DFT results

We ran rev-vdW-DF2 on *SiH₂Cl → *SiHCl + *H on the Ni/Si-terminated NiSi(111) facet (remark: this method missed its lab check) and found that its forward barrier Ea,fwd, referenced to the adsorbed reactant is 0.47 eV.